Calculated properties

PET-OMat-S (machine-learned potential) gives SrNi2Al (space group R-3m) a formation energy from the elements of -0.35 eV per atom.
DFT-r2SCAN gives RbSnSe2F (space group P21/m) a formation energy from the elements of -1.46 eV per atom.
DFT-r2SCAN predicts that Y₂ScIn₃Se₆ (space group No. 12) has a formation energy from the elements of -1.46 eV per atom.
DFT-HSE06 predicts that Ti₃AlB (space group No. 221) has a formation energy from the elements of -0.48 eV per atom.
PET-MAD-S 1.6 (machine-learned potential) predicts that La₂RuCuZn₄ (space group No. 38) has a formation energy from the elements of -0.35 eV per atom.
r2SCAN+D3(BJ)-ATM predicts that K2ThSnSe2S2 (space group P2/m) (remark: doubtful: it includes the strain energy of another functional's geometry) has a formation energy from the elements of -1.56 eV per atom.
MACE-MPA-0 (machine-learned potential) gives TiZnB (space group No. 164) a formation energy from the elements of -0.55 eV per atom.
DFT-PBEsol predicts that KAlTe₂ (space group No. 140) has a formation energy from the elements of -0.76 eV per atom.
rev-vdW-DF2 gives TaNiTi₂ (space group No. 123) a formation energy from the elements of -0.19 eV per atom.
DFT-PBEsol gives CoPtSi₄ (space group No. 123) a formation energy from the elements of -0.56 eV per atom.
optB88-vdW predicts that SrMgAl2 (space group R3m) (remark: doubtful: it includes the strain energy of another functional's geometry) has a formation energy from the elements of -0.17 eV per atom.
GAM predicts that ordered Mg₀.₂₅Cd₀.₇₅O (space group No. 215) has a formation energy from the elements of -1.24 eV per atom.
MS2 gives barium triselenide (space group No. 63) (remark: doubtful: it includes the strain energy of another functional's geometry) a formation energy from the elements of -1.12 eV per atom.
MS-B86bl gives ScCu₂Al₃ (space group No. 191) a formation energy from the elements of -0.36 eV per atom.
DFT-HSE06 gives TiNb₂N₃ (space group No. 186) (remark: doubtful: it includes the strain energy of another functional's geometry) a formation energy from the elements of -1.00 eV per atom.
DFT-r2SCAN predicts that V₄GeTe₈ (space group No. 216) (remark: doubtful) has a formation energy from the elements of -0.45 eV per atom.